Computed values

PET-OMAD-S (machine-learned potential) run on KCl2 [C2/m, no. 12] finished: volume = 31.0 Å3/atom